Calculated properties

ion-pair process e⁻ + Mo(C2H4)(CO)3 → [Mo(C2H4)(CO)2]⁻ + [CO]⁺ + e⁻ (gas phase) / CCSD(T)//ωB97X-D3(BJ) (remark: not checked against measurements) / thermochemical threshold Eth(0 K): 14.73 eV
the gas-phase dissociative electron attachment e⁻ + TaCl4(NH2) → TaCl3(NH2)⁻ + Cl / CCSD(T)//ωB97X-D3(BJ) (remark: not checked against measurements) / thermochemical threshold Eth(0 K): 2.44 eV
gas-phase dissociative ionization e⁻ + AlCl(NMe2)2 → AlCl(NMe2) + NMe2⁺ (rearranged) + 2 e⁻ / r2SCAN-D4//ωB97X-D3(BJ) (remark: not checked against measurements) / thermochemical threshold Eth(0 K): 9.55 eV
gas-phase dissociative ionization e⁻ + Rh(iPr-amd)(C2H4) → Rh(iPr-amd)⁺ + C2H4 + 2 e⁻, iPr-amd: N,N'-diisopropylacetamidinato / PBE0-D3(BJ)//ωB97X-D3(BJ) (remark: not checked against measurements) / thermochemical threshold Eth(0 K): 7.97 eV
electron-attachment-induced fragmentation of vapor-phase WCl5(NiPr2) into WCl4(NiPr2)⁻ and neutral Cl / B2GP-PLYP-D3(BJ)//ωB97X-D3(BJ) (remark: not checked against measurements) / thermochemical threshold Eth(0 K): -0.41 eV
gas-phase dissociative ionization e⁻ + SeCl(OSiMe3) → Se(OSiMe3) + Cl⁺ + 2 e⁻ / r2SCAN-D4//ωB97X-D3(BJ) (remark: not checked against measurements) / thermochemical threshold Eth(0 K): 15.72 eV
the gas-phase ion-pair formation e⁻ + AlCl2(hmds) → AlCl(hmds)⁺ (rearranged) + Cl⁻ + e⁻, hmds: bis(trimethylsilyl)amido / B2GP-PLYP-D3(BJ)//ωB97X-D3(BJ) (remark: not checked against measurements) / thermochemical threshold Eth(0 K): 7.53 eV
gas-phase dissociative ionization e⁻ + IrCp(CO)(thf) → IrCp(thf) + CO⁺ + 2 e⁻, thf: tetrahydrofuran / B2GP-PLYP-D3(BJ)//ωB97X-D3(BJ) (remark: not checked against measurements; a ground state's spin is unsure) / thermochemical threshold Eth(0 K): 17.20 eV
gas-phase dissociative ionization e⁻ + TiPh(OMe)3 → Ti(OMe)3⁺ + Ph + 2 e⁻ / r2SCAN-D4//ωB97X-D3(BJ) (remark: not checked against measurements) / thermochemical threshold Eth(0 K): 9.26 eV
gas-phase dissociative electron attachment e⁻ + Mg(NEt2)(OH) → Mg(NEt2)⁻ + OH / CCSD(T)//ωB97X-D3(BJ) (remark: not checked against measurements) / thermochemical threshold Eth(0 K): 3.70 eV
gas-phase dissociative ionization e⁻ + Rh(EtCp) → Rh + EtCp⁺ + 2 e⁻ / CCSD(T)//ωB97X-D3(BJ) (remark: not checked against measurements; a ground state's spin is unsure; an atom's spin-orbit lowering may be too small) / thermochemical threshold Eth(0 K): 11.29 eV
the gas-phase dissociative electron attachment e⁻ + Nb(iPr)F4 → NbF4⁻ + iPr / PBE0-D3(BJ)//ωB97X-D3(BJ) (remark: not checked against measurements) / thermochemical threshold Eth(0 K): 0.65 eV